Compound & Symmetry & Case & Functional & Remark & Result \\
\hline
NiIr$_{5}$La$_{8}$ & I-4 & neutral Ir vacancy defect (Vac$_{Ir}$) (site 1 of 2), calculated in a cell of 28 atoms & r2SCAN meta-GGA & - & mean outward relaxation of the nearest neighbours around the defect 0.018 angstrom; largest atomic shift in the host crystal 0.120 angstrom \\
Hf$_{3}$Si$_{2}$ & P4/mbm & - & DFT-LDA & doubtful: it includes the strain energy of another functional's geometry & enthalpy of formation -0.85 eV atom⁻¹ \\
GaIn$_{3}$Hf$_{12}$ & P4/mmm & neutral Hf vacancy defect (Vac$_{Hf}$) (site 2 of 5), 32 atoms per supercell, pure elements as reference & PET-MAD-S 1.6 (machine-learned potential) & - & E$_{f}$ 1.53 eV \\
Ag3VSe4 & P-43m & - & DFT-LDA & - & harmonic mean of the directional hole effective masses 0.650 mₑ \\